Simulation summary

[HSE06] Ba4AsO6 (R-3c) (remark: without LO-TO splitting): highest Γ-point phonon frequency = 472 cm^-1
[HSE06] Ruddlesden-Popper Sr2SnO4 (I4/mmm), -3% uniaxial strain parallel to [110]: avg. transverse strain εT = 0.836 %
[r2SCAN] La3FeAl2O9 (Cmmm), +1.6% [010] uniaxial strain, lateral dimensions fixed: max. atomic spin moment ms = 4.127 μ_B, strain energy = 3.046 meV atom⁻¹, σ (uniaxial, tension positive) = 5.774 GPa
[PBEsol] YBiIn2O6 (P-6m2): average electron effective mass = 0.47 m0